Computed values

r2SCAN meta-GGA gives a Zn atom (bonded to 4 O; 2.87 Å from the defect) at an O vacancy holding two H (charge 0; as two H on metals; the missing O was bonded to 2 In, 1 Ga and 1 Zn; nearest metals Ga at 1.7 Å, Zn at 2.0 Å, In at 2.2 Å, In at 2.6 Å and Zn at 3.3 Å) in a-InGaZnO4 cooled at a rate of 3 × 10¹² K/s (remark: not checked against measurements; a learned potential made the glass; with the core hole its sign may differ) an initial-state Zn 1s core-level binding energy shift relative to the Zn average in the defect-free film of -0.08 eV and an initial-state Zn 1s core-level binding energy shift relative to the same atom in the defect-free structure of 0.11 eV.

r2SCAN meta-GGA gives a Zn atom (bonded to 4 O; 2.45 Å from the defect) at interstitial H (charge +1; as a hydroxyl; nearest metals Zn at 2.4 Å, Ga at 2.5 Å, Zn at 2.7 Å, Zn at 2.7 Å and Zn at 2.7 Å) in amorphous indium gallium zinc oxide with an atomic ratio of In:Ga:Zn = 1:1:4 (remark: not checked against measurements; a learned potential made the glass; includes a lasting rearrangement of the glass; without the cell's charged background, about 0.2 eV higher per unit of positive charge; with the core hole its sign may differ) an initial-state Zn 1s core-level binding energy shift relative to the Zn average in the defect-free film of 0.18 eV and an initial-state Zn 1s core-level binding energy shift relative to the same atom in the defect-free structure of 0.09 eV.

r2SCAN meta-GGA gives a Zn atom (bonded to 4 O; 3.98 Å from the defect) at an O vacancy (charge 0; the missing O was bonded to 2 In and 2 Zn; nearest metals Zn at 1.6 Å, In at 2.0 Å, Zn at 2.1 Å, In at 2.3 Å and Zn at 3.4 Å) in amorphous indium-zinc oxide (1:1 In:Zn) (remark: not checked against measurements; a learned potential made the glass; it may ionize in a larger cell; with the core hole its sign may differ) an initial-state Zn 1s core-level binding energy shift relative to the Zn average in the defect-free film of 0.13 eV and an initial-state Zn 1s core-level binding energy shift relative to the same atom in the defect-free structure of 0.02 eV.

r2SCAN meta-GGA predicts that a Zn atom (bonded to 5 O; 3.79 Å from the defect) at an O vacancy (charge 0; the missing O was bonded to 1 Ga and 2 Zn; nearest metals Zn at 1.6 Å, Ga at 1.6 Å, Zn at 2.2 Å, Zn at 2.6 Å and Ga at 3.3 Å) in amorphous In-Ga-Zn oxide (In:Ga:Zn = 1:3:6) (remark: not checked against measurements; a learned potential made the glass; with the core hole its sign may differ) has an initial-state Zn 1s core-level binding energy shift relative to the Zn average in the defect-free film of -0.30 eV and an initial-state Zn 1s core-level binding energy shift relative to the same atom in the defect-free structure of -0.02 eV.

r2SCAN meta-GGA predicts that a Zn atom (bonded to 4 O; 2.44 Å from the defect) at interstitial H (charge +1; as a hydroxyl; nearest metals Zn at 2.4 Å, Zn at 2.5 Å, Zn at 2.5 Å, Zn at 2.6 Å and Zn at 2.6 Å) in amorphous Ga-Zn oxide (Ga:Zn = 1:5) (remark: not checked against measurements; a learned potential made the glass; without the cell's charged background, about 0.2 eV higher per unit of positive charge; with the core hole its sign may differ) has an initial-state Zn 1s core-level binding energy shift relative to the Zn average in the defect-free film of 0.12 eV and an initial-state Zn 1s core-level binding energy shift relative to the same atom in the defect-free structure of 0.26 eV.

r2SCAN meta-GGA gives a Zn atom (bonded to 5 O; 3.66 Å from the defect) at an O vacancy (charge 0; the missing O was bonded to 3 Ga; nearest metals Ga at 1.4 Å, Ga at 1.6 Å, Ga at 3.3 Å, Zn at 3.3 Å and Zn at 3.3 Å) in amorphous indium gallium zinc oxide with an atomic ratio of In:Ga:Zn = 1:3:2 (remark: not checked against measurements; a learned potential made the glass; with the core hole its sign may differ) an initial-state Zn 1s core-level binding energy shift relative to the Zn average in the defect-free film of 0.21 eV and an initial-state Zn 1s core-level binding energy shift relative to the same atom in the defect-free structure of 0.36 eV.

r2SCAN meta-GGA gives a Zn atom (bonded to 4 O; 2.30 Å from the defect) at interstitial H (charge +1; as a hydroxyl; nearest metals Zn at 2.3 Å, Zn at 2.5 Å, Ga at 2.5 Å, In at 2.9 Å and Ga at 3.0 Å) in amorphous indium gallium zinc oxide with an atomic ratio of In:Ga:Zn = 1:1:2 (remark: not checked against measurements; a learned potential made the glass; without the cell's charged background, about 0.2 eV higher per unit of positive charge; with the core hole its sign may differ) an initial-state Zn 1s core-level binding energy shift relative to the Zn average in the defect-free film of -0.21 eV and an initial-state Zn 1s core-level binding energy shift relative to the same atom in the defect-free structure of 0.24 eV.

r2SCAN meta-GGA predicts that a Zn atom (bonded to 4 O; 3.44 Å from the defect) at an O vacancy holding one H (charge -1; as H on metal; the missing O was bonded to 1 In, 1 Ga and 2 Zn; nearest metals Zn at 2.0 Å, In at 2.1 Å, Zn at 2.3 Å, Ga at 2.4 Å and Zn at 2.9 Å) in amorphous indium gallium zinc oxide with an atomic ratio of In:Ga:Zn = 5:1:6 (remark: not checked against measurements; a learned potential made the glass; it may ionize in a larger cell; metals trap two of the electrons, and in HSE06 such forms are almost never as stable as charge +1; without the cell's charged background, about 0.2 eV higher per unit of positive charge; with the core hole its sign may differ) has an initial-state Zn 1s core-level binding energy shift relative to the Zn average in the defect-free film of 0.02 eV and an initial-state Zn 1s core-level binding energy shift relative to the same atom in the defect-free structure of 0.14 eV.

r2SCAN meta-GGA predicts that a Zn atom (bonded to 4 O; 3.48 Å from the defect) at an O vacancy (charge 0; the missing O was bonded to 4 Zn; nearest metals Zn at 1.5 Å, Zn at 1.5 Å, Zn at 1.8 Å, Ga at 2.9 Å and Zn at 3.0 Å) in amorphous Ga-Zn oxide (Ga:Zn = 1:2) (remark: not checked against measurements; a learned potential made the glass; with the core hole its sign may differ) has an initial-state Zn 1s core-level binding energy shift relative to the Zn average in the defect-free film of -0.40 eV and an initial-state Zn 1s core-level binding energy shift relative to the same atom in the defect-free structure of -0.10 eV.

r2SCAN meta-GGA predicts that a Zn atom (bonded to 4 O; 2.57 Å from the defect) at an O vacancy holding one H (charge +1; as H on metal; the missing O was bonded to 1 In and 3 Zn; nearest metals Zn at 1.7 Å, In at 2.1 Å, Zn at 2.2 Å, Zn at 2.5 Å and Zn at 3.1 Å) in amorphous indium-zinc oxide (1:3 In:Zn) (remark: not checked against measurements; a learned potential made the glass; without the cell's charged background, about 0.2 eV higher per unit of positive charge; with the core hole its sign may differ) has an initial-state Zn 1s core-level binding energy shift relative to the Zn average in the defect-free film of 0.04 eV and an initial-state Zn 1s core-level binding energy shift relative to the same atom in the defect-free structure of 0.27 eV.

r2SCAN meta-GGA predicts that a Zn atom (bonded to 4 O; 2.84 Å from the defect) at interstitial H (charge -1; as H on metal; nearest metals Zn at 1.6 Å, Zn at 1.7 Å, Zn at 2.7 Å, Zn at 2.8 Å and In at 2.8 Å) in amorphous indium-zinc oxide (1:5 In:Zn) (remark: not checked against measurements; a learned potential made the glass; usually not the lowest form at this charge; without the cell's charged background, about 0.2 eV higher per unit of positive charge; with the core hole its sign may differ) has an initial-state Zn 1s core-level binding energy shift relative to the Zn average in the defect-free film of -0.05 eV and an initial-state Zn 1s core-level binding energy shift relative to the same atom in the defect-free structure of -0.07 eV.

r2SCAN meta-GGA predicts that a Zn atom (neighbours O at 1.96, 2.00, 2.07 and 2.16 Å; H at 1.72 Å; nearest metal Zn at 2.81 Å; 1.72 Å from the defect) at interstitial H (charge -1; as H on metal; nearest metals Zn at 1.7 Å, Zn at 1.8 Å, In at 2.1 Å, In at 3.1 Å and In at 3.3 Å) in amorphous indium gallium zinc oxide with an atomic ratio of In:Ga:Zn = 2:1:1 (remark: not checked against measurements; a learned potential made the glass; usually not the lowest form at this charge; without the cell's charged background, about 0.2 eV higher per unit of positive charge; with the core hole its sign may differ) has an initial-state Zn 1s core-level binding energy shift relative to the Zn average in the defect-free film of 0.11 eV and an initial-state Zn 1s core-level binding energy shift relative to the same atom in the defect-free structure of -0.04 eV.

r2SCAN meta-GGA gives a Zn atom (bonded to 3 O; to 4 O without the defect; 1.53 Å from the defect) at an O vacancy holding one H (charge -1; as H on metal; the missing O was bonded to 2 Ga and 1 Zn; nearest metals Ga at 1.4 Å, Zn at 1.5 Å, Ga at 2.1 Å, Zn at 3.1 Å and Ga at 3.3 Å) in amorphous gallium-zinc oxide (2:1 Ga:Zn) (remark: not checked against measurements; a learned potential made the glass; metals trap two of the electrons, and in HSE06 such forms are almost never as stable as charge +1; without the cell's charged background, about 0.2 eV higher per unit of positive charge; with the core hole its sign may differ) an initial-state Zn 1s core-level binding energy shift relative to the Zn average in the defect-free film of 0.12 eV and an initial-state Zn 1s core-level binding energy shift relative to the same atom in the defect-free structure of 0.52 eV.

r2SCAN meta-GGA gives a Zn atom (bonded to 4 O; 3.79 Å from the defect) at an O vacancy holding one H (charge +1; as H on metal; the missing O was bonded to 2 In and 2 Zn; nearest metals Zn at 1.8 Å, Zn at 1.9 Å, In at 2.0 Å, In at 2.6 Å and In at 3.7 Å) in amorphous indium gallium zinc oxide with an atomic ratio of In:Ga:Zn = 4:2:3 (remark: not checked against measurements; a learned potential made the glass; without the cell's charged background, about 0.2 eV higher per unit of positive charge; with the core hole its sign may differ) an initial-state Zn 1s core-level binding energy shift relative to the Zn average in the defect-free film of -0.20 eV and an initial-state Zn 1s core-level binding energy shift relative to the same atom in the defect-free structure of 0.20 eV.